DFT results

Ba₂CuO₂F (R3̄m) was studied in TASK, where its computed bandgap energy equals 3.3 eV. Pt2ZnGa2 (P-3m1) was studied in hybrid DFT (HSE06), where its computed bandgap energy equals 0.0 eV. antiperovskite Ba3SnO (Pm-3m) (-3% uniaxial strain along [001]) was studied in DFT (LDA), where its computed bandgap energy equals 0.0 eV. CO₂ phase III was studied in DD-RSH-CAM, where its computed bandgap energy equals 12.4 eV. ScPd2Ga4 (R-3m) (-1% uniaxial strain along [11-20]) was studied in hybrid DFT (HSE06), where its computed bandgap energy equals 0.0 eV. Within HISS, Au₂CuIn (Fm3̄m) is found to have a computed bandgap energy of 0.0 eV. Experiment gives PbF2 (cubic, Fm-3m) a band gap of 5.0 eV. α-PbF₂ (Pnma) was studied in DFT (PBEsol), where its computed bandgap energy equals 4.2 eV. Zr2FeIr2CoAl2 (P-4m2) (on the lattice of Ti2FeIr2CoAl2) was studied in hybrid DFT (HSE06), where its computed bandgap energy equals 0.0 eV. Within hybrid DFT (HSE06), Sr₃Mg₂Ag₂As₄ (P3̄m1) is found to have a computed bandgap energy of 0.8 eV. ScPdCu₃Ni (R3m) (biaxially strained by +1% in the (0001) plane) was studied in MS0, where its computed bandgap energy equals 0.0 eV. Within DFT (PBEsol), Ni₆Ga₂Zn (C2/m) is found to have a computed bandgap energy of 0.0 eV. TaNiAgAl (F4̄3m) was studied in PBEsol+DMFT, where its computed bandgap energy equals 0.0 eV.